At the PET-OMat-S (machine-learned potential) level, MgNbFe2 (space group Fm-3m) shows a formation enthalpy of 0.1 eV/atom.
According to PBEsol, LaMg5Ga2 (space group Immm) has a formation enthalpy of -0.3 eV/atom.
According to mBEEF, Pt2Cu2Zn (space group R-3m) (remark: doubtful: it includes the strain energy of another functional's geometry) has a formation enthalpy of -0.1 eV/atom.
At the PBEsol level, SrMg2InGe (space group I4mm) shows a formation enthalpy of -0.4 eV/atom.
According to r2SCAN, Mg2Au3Ag4 (space group C2/m) has a formation enthalpy of -0.3 eV/atom.
According to MACE-MPA-0 (machine-learned potential), ordered Sc0.25In0.5Al0.25N (space group I4/mmm) has a formation enthalpy of -0.5 eV/atom.
At the HSE06 level, MgIn2Se2S2 (space group C2) shows a formation enthalpy of -0.9 eV/atom.
According to r2SCAN, Co6Ni2AgAl6 (space group Fmmm) (remark: doubtful: it includes the strain energy of another functional's geometry) has a formation enthalpy of -0.3 eV/atom.
According to OFR2, CsTmO2 (space group R-3m) has a formation enthalpy of -2.5 eV/atom.
At the rMS-RPBEl level, ScCo2C (space group P6_222) (remark: doubtful: it includes the strain energy of another functional's geometry) shows a formation enthalpy of -0.3 eV/atom.
At the r2SCAN level, Pd3Au4 (space group Immm) (remark: doubtful: it includes the strain energy of another functional's geometry) shows a formation enthalpy of -0.1 eV/atom.
According to MACE-MPA-0 (machine-learned potential), PdPt5Ge3 (space group Amm2) has a formation enthalpy of -0.4 eV/atom.